Simulation summary

We ran DFT (PBEsol) on the band of the O-H stretch of hydrogen-bonded OH bonded to Si (2 modes per cell) at the reacting site before the step Hf-O-H* + ZnEt2 → Hf-O-ZnEt* + C2H6 (earlier: HfCl4 binds at O-H and loses Cl as HCl, then H2O replaces the grafted group's Cl with OH, releasing HCl (three times)) on hydroxylated α-cristobalite SiO2(101) (single silanols, 4.9 OH/nm²) (computational cell 1.6 nm² in area) (remark: such values missed their lab check in r2SCAN+rVV10) and found that its harmonic vibrational frequency (intensity-weighted average) is 3069 1/cm. When the band of the twist of NH2 bonded to Hf and Si (one mode per cell) at the reacting site after the step N-H* + HfCl4 → N-HfCl3* + HCl on amorphous Si3N4 at surface coverages of 4.3 nm⁻² for NH2 and 4.3 nm⁻² for NH (computational cell 1.2 nm² in area) is calculated with rev-vdW-DF2 (remark: such values missed their lab check in r2SCAN+rVV10; one small patch, and a learned potential made the glass; the product may have lower forms), the ω_harm is 908 1/cm.